DFT-PBEsol predicts that VNi in P4/mmm, #123 has an average DOS within approximately ±0.4 eV of the Fermi level of 0.945 states/eV per atom, an isotropic shear modulus μ (Hill approximation) of 91.57 GPa, a Young's modulus (Voigt–Reuss–Hill average) of 242.1 GPa, an elastic stiffness c11 of 416.7 GPa, an elastic stiffness c12 of 95.51 GPa and an elastic stiffness c13 of 160.8 GPa.

WC predicts that ScPt2Hg in P4/mmm has a formation energy of -0.73 eV/atom.

DFT (r2SCAN) gives Au2AgSn6 in C2/m, #12 an atomic volume of 24.2 Å³ per atom.

BLYP predicts that LaPdAl5 in P4/mmm, #123 has an average DOS within approximately ±0.2 eV of the Fermi level of 0.457 states/eV per atom, an isotropic shear modulus μ (Hill approximation) of 38.56 GPa, a Young's modulus (Voigt–Reuss–Hill average) of 94.90 GPa, an elastic stiffness c11 of 126.1 GPa, an elastic stiffness c12 of 19.09 GPa and an elastic stiffness c13 of 27.56 GPa.

DFT-PBEsol predicts that Nb3MoAl2C2 in P3m1, #156 has a bulk modulus of 187 GPa.

MACE-MPA-0 (machine-learned potential) gives MnRu4Pb3 in I4/mmm, #139 (+1.6% equibiaxial strain in (001)) a total energy per atom referenced to zero strain of 6.502 meV atom⁻¹ and a ⟨σ∥⟩ (tension positive) of 3.749 GPa.

HSE12 predicts that Pt7Ni5 in Pmm2 (+1% biaxial strain in the (010) plane) has a calculated electronic band gap of 0.00 eV.

DFT (r2SCAN) gives Re4CrSi3 in I4/mcm, #140 a D_calc of 13.96 g/cm3, a mean NN distance of 2.449 Å, a cell length a of 9.406 Å, a lattice parameter c of 4.736 Å and an average of the 15 shortest interatomic distances from the Re site of 2.803 Å.